Na3AlAs2 (No. 72)
functional: r2SCAN
donor level depth EC − ED (hydrogenic model): 14.4 meV
effective Bohr radius of a hydrogenic donor: 35.9 Å
static dielectric constant for point-charge screening: 14.1

Zn3Se2S (No. 9)
functional: r2SCAN+rVV10
donor level depth EC − ED (hydrogenic model): 26.0 meV
effective Bohr radius of a hydrogenic donor: 30.5 Å
static dielectric constant for point-charge screening: 9.0

ordered CdSe0.75S0.25 (No. 25)
functional: r2SCAN+rVV10
donor level depth EC − ED (hydrogenic model): 16.3 meV
effective Bohr radius of a hydrogenic donor: 45.5 Å
static dielectric constant for point-charge screening: 9.7

Mg3Hg2Se5 (Cmc21)
functional: r2SCAN+rVV10
donor level depth EC − ED (hydrogenic model): 24.4 meV
effective Bohr radius of a hydrogenic donor: 28.2 Å
static dielectric constant for point-charge screening: 10.5